triclinic Ge3N4O2Si (P1, #1) / DFT (LDA) (remark: doubtful: it includes the strain energy of another functional's geometry) / energy relative to the composition-weighted average of Si2N2O and Ge2N2O in their Cmc21 forms: 1.775 meV atom⁻¹
triclinic GeN4O2Si3 (P1, #1) / DFT (LDA) / energy relative to the composition-weighted average of Si2N2O and Ge2N2O in their Cmc21 forms: -1.261 meV atom⁻¹